NbCd2 in P6/mmm; DFT (PBEsol); elastic Debye temperature: 282.6 K
In4PAs3 in P-4m2; DFT (r2SCAN); elastic Debye temperature: 261.1 K
RbCdPBr3Cl3 in P1; DFT (PBEsol); elastic Debye temperature: 88.30 K
NaFeO3 in R-3c; DFT (PBEsol) (remark: not the ground state); elastic Debye temperature: 628.9 K
Zr2ZnN in R-3m; DFT (r2SCAN); elastic Debye temperature: 433.6 K
PbCd4Te2Se3 in Cm; PET-MAD-S 1.6+D3(BJ) (machine-learned potential); elastic Debye temperature: 143.6 K
NaLiSc2Se4 in I-4; DFT (PBEsol); elastic Debye temperature: 146.7 K
La3P2S in Immm; hybrid DFT (HSE06); elastic Debye temperature: 339.7 K
TiAuAl2 in P4/mmm; hybrid DFT (HSE06); elastic Debye temperature: 402.5 K
RhGaS in Pmn2_1; DFT (PBEsol); elastic Debye temperature: 415.7 K
GaAlBSb3 in Imm2; MACE-MPA-0 (machine-learned potential); elastic Debye temperature: 248.2 K
Ni2CuGa in I4/mmm; DFT (PBEsol); elastic Debye temperature: 427.7 K